First-principles data

r²SCAN+rVV10 predicts that Ga₃WN₅ in No. 7 has a crystal density of 7.50 g/cm³, an energy above the lowest-energy combination of other phases of 68 meV/atom and a cohesive energy per atom of 5.19 eV per atom.
r²SCAN predicts that LiWN2 in P63/mmc has a crystal density of 9.37 g/cm³, an energy above the lowest-energy combination of other phases of 109 meV/atom and a DOS at EF of 0.43 per eV per atom.